Simulation summary

* M'-type gadolinium tantalate: r²SCANh theoretical band gap 5.45 eV
* strontium metatantalate (space group C2/m, No. 12): DD-RSH-CAM theoretical band gap 7.58 eV [experimental value: SrTa2O6 (orthorhombic, Pnma): band gap 4.4 eV]
* Rb2NaLiSe2 (space group P-4m2), on the lattice of Rb2NaLiS2: DD-r²SCANH theoretical band gap 4.66 eV
* Ge3S2Se4 (space group P3m1, No. 156): HSE06+D3(BJ) theoretical band gap 0.36 eV
* ordered PbS0.8Te0.2 (space group P3m1, No. 156): GW (G0W0@r²SCAN) theoretical band gap 1.26 eV
* TaVW2 (space group P2/m), on the lattice of TaNbW2: HSE06 hybrid DFT theoretical band gap 0.00 eV
* monoclinic gallium(III) sulfide, +1.2% biaxial strain in the (001) plane: HSE06 hybrid DFT theoretical band gap 2.94 eV [experimental value: unstrained Ga2S3 (Cc): band gap 3.2 eV]
* Mn2SrP2 (space group P-3m1, No. 164), on the lattice of CaMn2P2: PBEsol+U+SOC theoretical band gap 0.00 eV